Computed values

We ran MS-B86bl on SrCa3Hg2Ge2 (P-4m2) and found that its alloy formation enthalpy from the Fm$\bar{3}$m parent compounds Sr$_2$HgGe and Ca$_2$HgGe is 9.292 meV atom⁻¹.